First-principles data

Task: estimate the transition-state theory on rev-vdW-DF2//r2SCAN+rVV10 result for the reaction Ge2H6(g) + H* → GeH3* + GeH4(g) (exchange with a surface group; the molecule's Ge atom gives one of its own H atoms to the leaving group, and takes the surface's) at a surface Si atom on hydrogen-covered silicon (001)-2×1 surface with its in-plane lattice parameter changed by −1.5% (2.29 nm² cell) (remark: not checked against measurements).
Answer: base-10 logarithm of the per-site rate (s⁻¹, per free site) of barrier crossing from the gas at 1 Torr and 400 °C -7.5, base-10 logarithm of the per-site rate (s⁻¹, per free site) of barrier crossing from the gas at 1 Torr and 600 °C -5.1, base-10 logarithm of the per-site rate (s⁻¹, per free site) of barrier crossing from the gas at 1 Torr and 800 °C -3.5, base-10 logarithm of the per-site rate (s⁻¹, per free site) of barrier crossing from the gas at 1 Torr and 1000 °C -2.4, log10(k/s⁻¹) from the adsorbed state at 400 °C 1.6 and log10(k/s⁻¹) from the adsorbed state at 600 °C 4.3

Q: What does transition-state theory on rev-vdW-DF2//r2SCAN+rVV10 give for the reaction SiH3CH3(g) → SiH2CH3* + H* (dissociative adsorption) at two neighbouring rebonded atoms at a step's foot (bare Ge and bare Ge) on stepped silicon (001)-(2×1) surface, rebonded SB edge structure, all other surface sites capped by H (4.73 nm² cell) (remark: r2SCAN+rVV10 missed its lab check on barriers)?
A: The base-10 logarithm of the per-site rate (s⁻¹, per free site) of barrier crossing from the gas at 1 Torr and 400 °C is 4.4, the base-10 logarithm of the per-site rate (s⁻¹, per free site) of barrier crossing from the gas at 1 Torr and 600 °C is 3.9, the base-10 logarithm of the per-site rate (s⁻¹, per free site) of barrier crossing from the gas at 1 Torr and 800 °C is 3.7, the base-10 logarithm of the per-site rate (s⁻¹, per free site) of barrier crossing from the gas at 1 Torr and 1000 °C is 3.5, the log10(k/s⁻¹) from the adsorbed state at 400 °C is 10.6 and the log10(k/s⁻¹) from the adsorbed state at 600 °C is 11.0.

Q: What does transition-state theory on ωB97M-V//r2SCAN+rVV10 give for the reaction O-Mg(C5H5)* + NH3 → O-Mg(NH2)* + CpH (co-reactant's ligand exchange; following O-H* + MgCp2 → O-Mg(C5H5)* + CpH; the grafted Mg is bonded to one O and one OH of the surface) on hydroxylated (101) surface of α-cristobalite SiO₂, 4.9 OH nm⁻², all single silanols (1.63 nm² cell) (remark: r2SCAN+rVV10 missed its lab check on barriers)?
A: The base-10 logarithm of the per-site rate (s⁻¹, per free site) of barrier crossing from the gas at 1 Torr and 200 °C is -3.3, the base-10 logarithm of the per-site rate (s⁻¹, per free site) of barrier crossing from the gas at 1 Torr and 300 °C is -2.4, the base-10 logarithm of the per-site rate (s⁻¹, per free site) of barrier crossing from the gas at 1 Torr and 400 °C is -1.7, the log10(k/s⁻¹) from the adsorbed state at 100 °C is -7.5, the log10(k/s⁻¹) from the adsorbed state at 200 °C is -3.2 and the log10(k/s⁻¹) from the adsorbed state at 300 °C is -0.4.

Q: What does transition-state theory on rev-vdW-DF2//r2SCAN+rVV10 give for the reaction SiH4(g) → SiH3* + H* (dissociative adsorption; SiH3 goes to the C atom and H to the Si atom) at an atom of a step's edge and a top atom bonded to it (bare C and bare Si) on stepped 4H-SiC(0001) surface with bilayer steps, H-terminated except at the reaction site (2.62 nm² cell) (remark: r2SCAN+rVV10 missed its lab check on barriers)?
A: The base-10 logarithm of the per-site rate (s⁻¹, per free site) of barrier crossing from the gas at 1 Torr and 1100 °C is 2.9, the base-10 logarithm of the per-site rate (s⁻¹, per free site) of barrier crossing from the gas at 1 Torr and 1350 °C is 2.9, the base-10 logarithm of the per-site rate (s⁻¹, per free site) of barrier crossing from the gas at 1 Torr and 1600 °C is 2.9 and the log10(k/s⁻¹) from the adsorbed state at 1100 °C is 10.7.

Task: estimate the transition-state theory on r2SCAN+rVV10 result for the reaction SiH4(g) → SiH3* + H* (dissociative adsorption) at the two atoms of one dimer (bare Si and bare Si) on clean Si(001)-(2×1) surface with one Sb substituted just below the reaction site (2.36 nm² cell) (remark: this method missed its lab check on barriers; a barrierless path may exist; its electronic state is in doubt).
Answer: base-10 logarithm of the per-site rate (s⁻¹, per free site) of barrier crossing from the gas at 1 Torr and 400 °C 2.6, base-10 logarithm of the per-site rate (s⁻¹, per free site) of barrier crossing from the gas at 1 Torr and 600 °C 2.7, base-10 logarithm of the per-site rate (s⁻¹, per free site) of barrier crossing from the gas at 1 Torr and 800 °C 2.8, base-10 logarithm of the per-site rate (s⁻¹, per free site) of barrier crossing from the gas at 1 Torr and 1000 °C 2.9, log10(k/s⁻¹) from the adsorbed state at 400 °C 9.7 and log10(k/s⁻¹) from the adsorbed state at 600 °C 10.2

Task: estimate the transition-state theory on rev-vdW-DF2//r2SCAN+rVV10 result for the reaction N-Si(SiCl3)Cl2* + NH3 → N-Si(SiCl3)Cl(NH2)* + HCl (co-reactant's ligand exchange; following N-H* + Si2Cl6 → N-Si(SiCl3)Cl2* + HCl; the grafted Si is bonded to one NH of the surface; SiCl3 = trichlorosilyl) on β-Si3N4(0001) with 6.0 NH2 and 6.0 NH per nm² (1.50 nm² cell) (remark: r2SCAN+rVV10 missed its lab check on barriers; the products lie above the transition state; the saddle may be that of another motion).
Answer: base-10 logarithm of the per-site rate (s⁻¹, per free site) of barrier crossing from the gas at 1 Torr and 100 °C -0.4, base-10 logarithm of the per-site rate (s⁻¹, per free site) of barrier crossing from the gas at 1 Torr and 200 °C 0.2, base-10 logarithm of the per-site rate (s⁻¹, per free site) of barrier crossing from the gas at 1 Torr and 300 °C 0.7, base-10 logarithm of the per-site rate (s⁻¹, per free site) of barrier crossing from the gas at 1 Torr and 400 °C 1.0, log10(k/s⁻¹) from the adsorbed state at 100 °C 5.9 and log10(k/s⁻¹) from the adsorbed state at 200 °C 7.7

Q: What does transition-state theory on r2SCAN+rVV10 give for the reaction Ge-H* + HfCl4 → Ge-Cl* + HfHCl3 (ligand's swap with surface hydrogen) on H-saturated Ge(100)-(2×1) dimer surface, one H per dimer atom (1.28 nm² cell) (remark: not checked against measurements; the products lie above the transition state)?
A: The base-10 logarithm of the per-site rate (s⁻¹, per free site) of barrier crossing from the gas at 1 Torr and 100 °C is -9.1, the base-10 logarithm of the per-site rate (s⁻¹, per free site) of barrier crossing from the gas at 1 Torr and 200 °C is -7.0, the base-10 logarithm of the per-site rate (s⁻¹, per free site) of barrier crossing from the gas at 1 Torr and 300 °C is -5.6, the base-10 logarithm of the per-site rate (s⁻¹, per free site) of barrier crossing from the gas at 1 Torr and 400 °C is -4.6, the log10(k/s⁻¹) from the adsorbed state at 100 °C is -4.2 and the log10(k/s⁻¹) from the adsorbed state at 200 °C is -0.7.

Q: What does transition-state theory on RPBE//r2SCAN+rVV10 give for the reaction O-H* + SiCl4 → O-SiCl3* + HCl (first ligand exchange) on hydroxylated α-Al₂O₃(0001) with 15.3 bridging OH/nm² (1.37 nm² cell) (remark: r2SCAN+rVV10 missed its lab check on barriers)?
A: The base-10 logarithm of the per-site rate (s⁻¹, per free site) of barrier crossing from the gas at 1 Torr and 100 °C is -18.4, the base-10 logarithm of the per-site rate (s⁻¹, per free site) of barrier crossing from the gas at 1 Torr and 200 °C is -14.2, the base-10 logarithm of the per-site rate (s⁻¹, per free site) of barrier crossing from the gas at 1 Torr and 300 °C is -11.5 and the base-10 logarithm of the per-site rate (s⁻¹, per free site) of barrier crossing from the gas at 1 Torr and 400 °C is -9.5.